First-principles data

When the reaction Si-H* + WF6 → Si-WF5* + HF (ligand exchange on a hydrogen-ended surface) on Si0.5Ge0.5(100)-(2×1), with one H on each dimer atom (1.22 nm² cell) is calculated with rev-vdW-DF2//r2SCAN+rVV10 (remark: not checked against measurements; one random arrangement of the alloy), the adsorption energy before reaction (negative if bound) is -0.30 eV, the reaction energy (from the separated reactants to the separated products) is 0.99 eV, the reaction energy (from the separated reactants to the adsorbed products, before desorption) is 0.88 eV and the desorption energy of the gaseous product is 0.11 eV.
We ran r2SCAN+rVV10 on the etch step (*Si)GeCl3 + H2O(g) → *SiH + GeCl3(OH)(g) (H2O breaking the last Ge-Si back bond) on Si(111), with one H on each top Si atom (1.15 nm² cell) (remark: not checked against measurements) and found that its adsorption energy before reaction (negative if bound) is -0.26 eV, its reaction energy (from the separated reactants to the separated products) is 0.50 eV, its reaction energy (from the separated reactants to the adsorbed products, before desorption) is 0.20 eV and its desorption energy of the gaseous product is 0.30 eV.